| crystal | symmetry | functional | result |
|---|---|---|---|
| hexagonal CaFe₃Si₂ | P6₃/mmc | DFT (r2SCAN) | 3d orbital population per Fe atom (occupied states) 6.9; centre of gravity of the occupied Fe 3d states with respect to the Fermi energy -2.47 eV; 3p orbital population per Si atom (occupied states) 3.4; centre of gravity of the occupied Si 3p states with respect to the Fermi energy -3.30 eV |
| LaPdSb3 | Pbcm | r2SCAN+rVV10 | 5d orbital population per La atom (occupied states) 2.2; centre of gravity of the occupied La 5d states with respect to the Fermi energy -2.69 eV; 4f orbital population per La atom (occupied states) 0.2; centre of gravity of the occupied La 4f states with respect to the Fermi energy -1.54 eV; 4d orbital population per Pd atom (occupied states) 9.3; centre of gravity of the occupied Pd 4d states with respect to the Fermi energy -3.79 eV |
| monoclinic PbAlBrCl₄ | C2/m | r2SCAN+rVV10 | 3p orbital population per Cl atom (occupied states) 5.5; DOS-weighted average of E − E_VBM over occupied Cl 3p states -2.17 eV |
| rhombohedral indium(II) telluride (InTe) | R-3m | r2SCAN+rVV10 | 5s orbital population per In atom (occupied states) 1.2; DOS-weighted average of E − E_VBM over occupied In 5s states -5.98 eV; 5p orbital population per In atom (occupied states) 1.8; 5s orbital population per Te atom (occupied states) 1.7; DOS-weighted average of E − E_VBM over occupied Te 5s states -11.32 eV; 5p orbital population per Te atom (occupied states) 4.3 |
| orthorhombic Y₅Rh₂Pt₂ | Cmce | DFT (r2SCAN) | 4d orbital population per Y atom (occupied states) 1.9; centre of gravity of the occupied Y 4d states with respect to the Fermi energy -2.52 eV; 4d orbital population per Rh atom (occupied states) 8.5; centre of gravity of the occupied Rh 4d states with respect to the Fermi energy -2.43 eV; 5d orbital population per Pt atom (occupied states) 9.0; centre of gravity of the occupied Pt 5d states with respect to the Fermi energy -3.55 eV |
| monoclinic Tl₃Al₁₃S₂₁ | Cm | DFT (r2SCAN) | 6s orbital population per Tl atom (occupied states) 1.9; DOS-weighted average of E − E_VBM over occupied Tl 6s states -3.65 eV; 6p orbital population per Tl atom (occupied states) 0.7; 3p orbital population per Al atom (occupied states) 1.6; 3p orbital population per S atom (occupied states) 4.8; DOS-weighted average of E − E_VBM over occupied S 3p states -2.35 eV |
| hexagonal Ca₃CuGa₃Ge₂ | P-62m | DFT (r2SCAN) | 4s orbital population per Ge atom (occupied states) 1.5; centre of gravity of the occupied Ge 4s states with respect to the Fermi energy -8.30 eV; 4p orbital population per Ge atom (occupied states) 3.5; centre of gravity of the occupied Ge 4p states with respect to the Fermi energy -2.19 eV |
| orthorhombic Sr₃ScAs₃ | Pnma | r2SCAN+rVV10 | 3d orbital population per Sc atom (occupied states) 1.7; 4s orbital population per As atom (occupied states) 1.7; DOS-weighted average of E − E_VBM over occupied As 4s states -9.24 eV; 4p orbital population per As atom (occupied states) 4.7; DOS-weighted average of E − E_VBM over occupied As 4p states -1.15 eV |